[r²SCAN] amorphous In-Ga-Zn oxide (In:Ga:Zn = 1:1:2), Zn atom (bonded to 4 O; 3.17 Å from the defect) at interstitial H (charge -1; as H on metal; nearest metals Zn at 1.7 Å, In at 1.9 Å, Zn at 3.2 Å, Ga at 3.3 Å and Ga at 3.3 Å) (remark: such values missed their lab check; a learned potential made the glass; usually not the lowest form at this charge): ⁶⁷Zn C_Q = 31.2 MHz, EFG tensor asymmetry = 0.38